Computed values

1. MgGa2TiO6 [R3, #146]: r2SCAN maximum Pockels coefficient r_max 4.58 pm/V, maximum electro-optic figure of merit n³r 39.2 pm/V, maximum n³r/ε with ε along the applied field 2.23 pm/V